- ScIrRh6 in Fm-3m, Lu atom occupying a Sc lattice site (Lu_Sc), 1-in-4 replacement: r2SCAN+SOC D(E) averaged from about 0.4 eV below to about 0.4 eV above EF 0.882 states/eV per atom
- Ga4Al2N3AsP2 in R3: DFT (r2SCAN) D(E) averaged from about 0.4 eV below to about 0.4 eV above EF 0.066 states/eV per atom, energy relative to the composition-weighted average of Ga4Al2N3P3 and Ga4Al2N3As3 in their R3 forms 2.197 meV/atom
- VNi14Ga in P4/mmm, Pd atom occupying a Ni lattice site (Pd_Ni) (site 1 of 5), 1-in-28 replacement: DFT (PBEsol) D(E) averaged from about 0.4 eV below to about 0.4 eV above EF 1.397 states/eV per atom, degree of spin polarisation around EF -32.24 %, total spin magnetic moment of the cell 8.465 Bohr magnetons, largest local spin magnetic moment μ_spin 0.631 Bohr magnetons
- Ti8MoSi3C3 in P1, near configuration: DFT (LDA) D(E) averaged from about 0.4 eV below to about 0.4 eV above EF 0.563 states/eV per atom
- NbSn2Se2S4 in C2/m: DFT (LDA) D(E) averaged from about 0.4 eV below to about 0.4 eV above EF 0.332 states/eV per atom
- Y2Pd6B in P4/mmm, neutral B vacancy, 36-atom cell: GAM D(E) averaged from about 0.4 eV below to about 0.4 eV above EF 0.272 states/eV per atom
- Zr2Ni2GeSb in Fdd2, Hf atom occupying a Zr lattice site (Hf_Zr), 1-in-8 replacement: optB88-vdW D(E) averaged from about 0.4 eV below to about 0.4 eV above EF 0.407 states/eV per atom
- Zr8C3N2 in C2/m, P atom occupying a C lattice site (P_C) (site 2 of 2), 1-in-6 replacement: DFT (PBEsol) D(E) averaged from about 0.4 eV below to about 0.4 eV above EF 0.444 states/eV per atom
- BaPd2Bi3 in R-3m: r2SCAN+SOC D(E) averaged from about 0.4 eV below to about 0.4 eV above EF 0.339 states/eV per atom
- Zr2TiGa2 in C2/m, Nb atom occupying a Ti lattice site (Nb_Ti), 1-in-7 replacement: r2SCAN+SOC D(E) averaged from about 0.4 eV below to about 0.4 eV above EF 0.872 states/eV per atom
- NbPd5Ag2 in I4/mmm: DFT (r2SCAN) D(E) averaged from about 0.4 eV below to about 0.4 eV above EF 0.441 states/eV per atom
- ZrMo2VS8 in Pmm2, Te atom occupying a S lattice site (Te_S) (next to 2 Mo and 1 V), 1-in-16 replacement: DFT (LDA) D(E) averaged from about 0.4 eV below to about 0.4 eV above EF 0.580 states/eV per atom